DFT results

1. In₄N₃As (No. 156), (112̄0) face, 5.5 Å film: DFT (r2SCAN) CBM depth below vacuum 4.68 eV
2. MgPt6Sn (P4/mmm), neutral Pt vacancy (next to 2 Mg, 8 Pt and 2 Sn), 32-atom cell: mBEEF density of electronic states g(E) within roughly 0.4 eV on either side of the Fermi level 0.591 states/eV per atom
3. AuNi₃Sn₃ (No. 8): PET-OMat-S (machine-learned potential) V/N 17.7 Å³ per atom
4. CaRhAsF (P4/nmm), (101) surface, 10.8 Å film: r²SCAN+D3(BJ) E_vac − EF 4.04 eV
5. Ge₂C (No. 141), neutral O interstitial defect (Oᵢ), 30-atom cell: DFT (PBEsol) density of electronic states g(E) within roughly 0.4 eV on either side of the Fermi level 0.151 states/eV per atom
6. LaAuZn₂In (No. 119), (100) face, 4.4 Å film: AM05 E_vac − EF 3.54 eV
7. Nb2IrCo3 (P63/mmc): DFT-LDA calculated VBM–CBM gap 0.00 eV
8. NbSn₂ReSe₈ (No. 8): r²SCAN+rVV10 (remark: doubtful: it includes the strain energy of another functional's geometry) ΔHf -0.32 eV per atom
9. Fe₂Co₅RuGa₈ (No. 139): BEEF-vdW density of electronic states g(E) within roughly 0.4 eV on either side of the Fermi level 0.631 states/eV per atom, spin polarization near the Fermi level -18.90 %, maximum atom-resolved spin moment 2.135 μ_B
10. PtAu (P63/mmc), (10-10) surface, 9.7 Å film: DFT (PBEsol) E_vac − EF 5.56 eV
11. Nb₂Fe₃Co (No. 166), Ni substituting for Fe (Ni_{Fe}), 1 in 12: DFT (r2SCAN) density of electronic states g(E) within roughly 0.4 eV on either side of the Fermi level 1.006 states/eV per atom, spin polarization near the Fermi level 8.93 %, maximum atom-resolved spin moment 2.620 μ_B
12. Ti₂Co₂Pd (No. 127): EAM (force field) V/N 14.9 Å³ per atom
13. BaSr₂CrF₈ (No. 2), (110) face, 10.6 Å film: DFT (PBEsol) IP 4.44 eV
14. YbCu₄In (No. 216), neutral In-on-Yb antisite defect (In_{Yb}), 24-atom cell, from the pure elements: hybrid DFT (HSE06) (remark: doubtful: it includes the strain energy of another functional's geometry) E_f 0.85 eV
15. Mg₂GeSe₄ (No. 121), neutral Mg-site vacancy (V_{Mg}), 35-atom cell: DFT (PBEsol) calculated maximum gap around the Fermi energy 1.656 eV, calculated gap between the highest occupied and lowest unoccupied levels 0.000 eV; vs experiment: undoped Mg2GeSe4 (orthorhombic, Pnma): band gap 2.02 eV (single crystal)
16. Ge₄STe₃ (No. 8), I substituting for Te (I_{Te}) (site 1 of 4), 1 in 12: hybrid DFT (HSE06) calculated maximum gap around the Fermi energy 0.426 eV, calculated gap between the highest occupied and lowest unoccupied levels 0.000 eV
17. MgCu₂Zn₄ (No. 139): r²SCAN+D4 V/N 14.0 Å³ per atom
18. Ni₂CuAl₅ (No. 160): EAM (force field) (remark: doubtful: it relaxed to a cell whose proportions differ from the given one's by over 8%) B0 83 GPa
19. CsTl₂H₃F₆ (No. 12): hybrid DFT (HSE06) (remark: doubtful: it includes the strain energy of another functional's geometry) ΔHf -1.97 eV per atom
20. TaNb₂MoW₁₂ (No. 69): DFT (r2SCAN) ΔHf -0.05 eV per atom
21. Sn2NiF6 (P-3), sheet, 1 layer: LDA+U IP 7.15 eV
22. Zr₂CoSi₂ (No. 12): PET-OMat-S (machine-learned potential) ΔHf -0.90 eV per atom
23. MnB2TiO6 (R-3): DFT (PBEsol) calculated maximum gap around the Fermi energy 0.901 eV, calculated gap between the highest occupied and lowest unoccupied levels 0.901 eV
24. Au₅Ag₆Ga (No. 12), neutral Ag-on-Au antisite defect (Ag_{Au}) (next to 6 Ag, 4 Au and 2 Ga), 36-atom cell, from the pure elements: hybrid DFT (HSE06) (remark: doubtful: it includes the strain energy of another functional's geometry) E_f 0.04 eV